Computed values

When Ba2MoWO8 (space group P2/c) (2 + 2 superlattice) is calculated with r2SCAN, the mean bond length at the W site for 4-fold coordination is 1.793 Å and the mean bond length at the Mo site for 4-fold coordination is 1.776 Å.